Simulation summary

formula  space group  case  theory  remark  result
Ti2S2SeTe  P3m1  -  rev-vdW-DF2  -  formation enthalpy -1.1 eV/atom
AuYNa2Cl6  Fm-3m  at 6 GPa  DFT-HSE06  -  theoretical E_gap 2.9 eV
NbHfO4  C2/m  -  DFT-r2SCAN  -  calculated density 6.745 g/cc; mean nearest-neighbor separation 1.965 Å; unit-cell parameter a 13.36 Å; unit cell dimension b 3.870 Å; lattice constant c 6.839 Å; angle between the a and c axes of the conventional cell 110.9 degrees
Ni5Pt  Cmmm  no spin  TPSS  doubtful: it includes the strain energy of another functional's geometry  energy with respect to the ferromagnetically initialized state 54.89 meV per Ni atom
NbTi2Hf2N5  Cm  +2% uniaxial strain along [001], other dimensions held  DFT-PBE  -  mean density of states in a window of roughly ±0.2 eV centred on E_F 0.322 states/eV per atom
CuGeSSe  Pm  -  rev-vdW-DF2  -  formation enthalpy -0.2 eV/atom
SnTeO5  Amm2  -  DFT-r2SCAN  doubtful  mean density of states in a window of roughly ±0.2 eV centred on E_F 0.068 states/eV per atom
SiAs2O7  P63/m  -  DFT-PBE  -  formation enthalpy -1.5 eV/atom